r²SCAN+rVV10 predicts that a CuInP2S6-type monolayer of CuInP2Se6 (uniform polarization reversal at fixed lattice, at the transition state) (remark: not checked against measurements) has a Cu-Se distance (Cu with 6 neighbors) of 2.68 Å and a In-Se distance (In with 6 neighbors) of 2.79 Å.